{"formula": "tetragonal ZrRhPtIn", "sg": "I-4m2", "xc": "DFT (r2SCAN)", "unscreened Drude plasma energy [eV]": 2.14, "minimum unscreened ħω_p over polarizations [eV]": 1.72, "lowest plasmon energy [eV]": 13.67, "solar absorptance of an opaque sample [%]": 47, "visible light transmission (VLT) through a 10 nm film [%]": 17, "bandwidth of hyperbolic dispersion [eV]": 0.00}
{"formula": "triclinic CaSn4Se6", "sg": "P1", "xc": "r2SCAN+rVV10", "ΔH_f [eV/atom]": -0.69}
{"formula": "trigonal Rb3CuHg2Cl8", "sg": "P-3m1", "xc": "r2SCAN+SOC", "hole-band spin splitting [meV]": 0.00, "valence-band spin-splitting constant [eV Å]": 0.00, "spin splitting Δ_CB [meV]": 0.00, "spin-splitting strength α in the conduction band [eV Å]": 0.00}
{"formula": "Cs2V3O8", "sg": "P4bm", "xc": "r2SCAN+U", "opposite-spin valence band edge below the VBM [eV]": 1.95, "onset of opposite-spin states above the bottom of the conduction band [eV]": 0.04}
{"formula": "monoclinic KTbP4O12", "sg": "P2_1", "xc": "DFT (r2SCAN)", "average Bader volume per K atom [Å3]": 19.8, "average Bader volume per Tb atom [Å3]": 13.4, "average Bader volume per P atom [Å3]": 2.9, "average Bader volume per O atom [Å3]": 16.0}
{"formula": "rhombohedral CaY2P", "sg": "R-3m", "xc": "r2SCAN+rVV10", "ΔH_f [eV/atom]": -0.88}
{"formula": "tetragonal Hf4N5", "sg": "I4/m", "xc": "DFT (r2SCAN)", "R(450 nm) [%]": 30, "R(550 nm) [%]": 19, "R(633 nm) [%]": 14, "R(650 nm) [%]": 13}
{"formula": "Sr8Rh3Ag2", "sg": "Cmmm", "xc": "DFT (r2SCAN)", "bandwidth of hyperbolic dispersion [eV]": 0.00, "average interband ε₂ between 800 and 2500 nm": 31}
{"formula": "rhombohedral Y3VO6", "sg": "R-3", "xc": "hybrid DFT (HSE06)", "theoretical smallest direct band-gap energy E_g,dir [eV]": 3.11}
{"formula": "PaNpO4", "sg": "R-3m", "xc": "r2SCAN+U", "mean atomic volume [Å3/atom]": 13.8}
{"formula": "orthorhombic PTeO5", "sg": "Pnma", "xc": "DFT (r2SCAN)", "imaginary dielectric function ε_2 (interband only) at 3 eV": 0.60, "imaginary dielectric function ε_2 (interband only) at 5 eV": 1.9}
{"formula": "triclinic SrMn(PO4)2", "sg": "P-1", "xc": "r2SCAN+U", "shortest P–O distance [Å]": 1.49, "shortest Mn–O distance [Å]": 1.82, "shortest Sr–O distance [Å]": 2.39}
{"formula": "monoclinic CsRhH4", "sg": "C2/c", "xc": "DFT (r2SCAN)", "V_zz at the Cs nucleus [×10²¹ V/m²]": 8.08, "asymmetry parameter η of the Cs EFG tensor": 0.97, "absolute value of the nuclear quadrupole coupling constant of cesium [MHz]": 0.670, "highest zero-field quadrupole resonance frequency of the Cs nuclei [MHz]": 0.129, "V_zz at the Rh nucleus [×10²¹ V/m²]": -8.83, "asymmetry parameter η of the Rh EFG tensor": 0.28}
{"formula": "triclinic Ho2Au5F21", "sg": "P-1", "xc": "r2SCAN shifted to the HSE06 gap", "remark": "4f levels left out", "photon energy hν at the 1 per micron onset of direct absorption [eV]": 4.19, "theoretical blueshift of the absorption onset from the bandgap [eV]": 0.17, "photon energy hν at the 10 per micron onset of direct absorption [eV]": 5.82, "linear absorption coefficient (direct transitions, 589 nm) [per μm]": 0.00, "limiting efficiency of a 0.5-micrometre-thick solar cell based on the direct absorption spectrum [%]": 0.0}
{"formula": "Y2Cr4Ge3C3", "sg": "C2/c", "xc": "DFT (r2SCAN)", "average Bader volume per Y atom [Å3]": 13.9, "average Bader volume per Cr atom [Å3]": 10.1, "average Bader volume per Ge atom [Å3]": 20.4, "average Bader volume per C atom [Å3]": 12.0}
{"formula": "monoclinic Pt2Bi2Te", "sg": "P2_1/m", "xc": "r2SCAN+rVV10", "perceptual lightness L*": 80, "a* value": 1, "colour coordinate b*": 1, "C*_ab": 2}
{"formula": "orthorhombic Ti2VRh5", "sg": "Pbam", "xc": "DFT (r2SCAN)", "imaginary dielectric function ε_2 (interband only) at 0.5 eV": 89, "imaginary dielectric function ε_2 (interband only) at 0.75 eV": 49, "imaginary dielectric function ε_2 (interband only) at 1 eV": 38, "imaginary dielectric function ε_2 (interband only) at 1.25 eV": 36, "imaginary dielectric function ε_2 (interband only) at 1.5 eV": 35, "imaginary dielectric function ε_2 (interband only) at 2 eV": 32}
{"formula": "cubic Fr2LiTlCl6", "sg": "Fm-3m", "xc": "hybrid DFT (HSE06)", "theoretical energy gap [eV]": 2.86}
{"formula": "orthorhombic Ba2Pd3Bi5", "sg": "Ibam", "xc": "r2SCAN+rVV10", "ΔH_f [eV/atom]": -0.62}
{"formula": "tetragonal TiNbCu2Si4", "sg": "P4mm", "xc": "DFT (r2SCAN)", "ρλ figure of merit along the worst transport axis [×10⁻¹⁶ Ω m²]": 108}
{"formula": "rhombohedral CuGa12Al6", "sg": "R-3", "xc": "DFT (r2SCAN)", "shortest Cu–Ga distance [Å]": 2.58, "shortest Ga–Al distance [Å]": 2.61, "Ga–Ga nearest-neighbor distance [Å]": 2.65}
{"formula": "GaCrSbO6", "sg": "P42nm", "xc": "r2SCAN+U", "mean atoms-in-molecules (AIM) charge on Ga [e]": 2.06, "mean atoms-in-molecules (AIM) charge on Cr [e]": 2.14, "mean atoms-in-molecules (AIM) charge on Sb [e]": 3.10, "mean atoms-in-molecules (AIM) charge on O [e]": -1.22}
{"formula": "orthorhombic Y5Zn2Se2", "sg": "Cmce", "xc": "DFT (r2SCAN)", "DOS at the Fermi level [per eV per atom]": 0.69}
{"formula": "monoclinic GeNb2O6", "sg": "C2/c", "xc": "DFT (r2SCAN)", "electron effective mass along b [m₀]": 1.7, "electron effective mass at 34° from the normal to the ab plane [m₀]": 1.7, "electron effective mass along a direction 34° from [100] [m₀]": 2.7}